{"compound": "K3CoO4", "space_group": "I-42m", "method": "r²SCAN+U", "max. atomic moment [μ_B]": 2.35, "μ_0M_s [T]": 0.00, "E(lowest non-FM order) − E(FM) [meV per magnetic atom]": -2}
{"compound": "Ti2TaAgCd", "space_group": "Fmm2", "method": "r2SCAN", "remark": "the magnetic order is undecided", "max. atomic moment [μ_B]": 0.53, "μ_0M_s [T]": 0.01, "magnitude of the spin polarisation P at the Fermi energy [%]": 1, "E(lowest non-FM order) − E(FM) [meV per magnetic atom]": -4}
{"compound": "Zn2CoMoO6", "space_group": "R3", "method": "r²SCAN+U", "max. atomic moment [μ_B]": 2.57, "μ_0M_s [T]": 0.00, "E(lowest non-FM order) − E(FM) [meV per magnetic atom]": -5}
{"compound": "LiCoP", "space_group": "P4/nmm", "method": "r2SCAN", "remark": "the magnetic order is undecided", "max. atomic moment [μ_B]": 0.46, "μ_0M_s [T]": 0.13, "magnitude of the spin polarisation P at the Fermi energy [%]": 45, "E(lowest non-FM order) − E(FM) [meV per magnetic atom]": 0.4}